{"compound": "FeNi₂MgN (iron nickel magnesium nitride)", "space_group": "#123", "method": "HSE", "formation energy from the elements [eV atom⁻¹]": -0.21}
{"compound": "RhGe₂ (rhodium germanide)", "space_group": "#58", "method": "r²SCAN", "room-temperature resistivity [μΩ-cm]": 25.1}
{"compound": "intermetallic Ti₄Ag", "space_group": "#139", "method": "GGA-PBEsol", "B_0 [GPa]": 118}
{"compound": "BeAg₂TiSe₄ (beryllium silver titanium selenide)", "space_group": "#82", "method": "r²SCAN", "formation energy from the elements [eV atom⁻¹]": -0.71}